compound	system	functional	remark	²⁷Al Fermi contact coupling A_iso [MHz]	b(²⁷Al) = (A∥ − A_iso)/2 [MHz]
sapphire (Al₂O₃)	Ca substituting for Al next to Ge substituting for Al, charge -1, spin 1/2, about C3 symmetry, nucleus: Al with 6 O at 1.82 to 1.99 Å, 2.83 Å from the atom with the most spin, mean of 3 alike	PBEsol on HSE06 geometries	this charge is never the stable one; the isotropic part lacks core polarization	-3.32	0.44
2H-AlN	Ge substituting for Al next to Zn substituting for Al, charge -1, spin 1/2, about C1 symmetry, nucleus: Al with 4 N at 1.89 to 1.90 Å, 5.21 Å from the atom with the most spin	PBEsol on HSE06 geometries	this charge is never the stable one; the isotropic part lacks core polarization	16.6	0.34